compound	case	method	remark	activation barrier from the adsorbed reactant [eV]	reverse activation barrier from the separately adsorbed products [eV]
O$_2$(ads) → 2 O(ads) on Ru(0001) with 5.9 preadsorbed Cl atoms per nm²	surface cell area 1.02 nm²	optB88-vdW//rev-vdW-DF2	the same calculation in rev-vdW-DF2 missed its lab check on clean surfaces' barriers	0.02	3.37